interstitial O at the Σ5 (310)[001] symmetric tilt grain boundary in θ-CuAl2, 1.1 solute atoms/nm² by r²SCAN (remark: not checked against measurements; may include another fault beside the boundary) -> segregation energy at the most favorable site relative to the corresponding bulk CuAl₂ site, negative if segregating -0.18 eV